Calculated properties

1. Hg7Cd24ZnSe32 (P-43m): DFT-HSE06 calculated energy band gap 1.14 eV